Hf2VAu (Pmma) | r2SCAN | E_form: -0.20 eV per atom
LaF3 (lanthanum trifluoride) (Pnma) | r2SCAN | E_form: -4.50 eV per atom; vs observed: LaF3 (P-3c1): formation enthalpy -1732 kJ/mol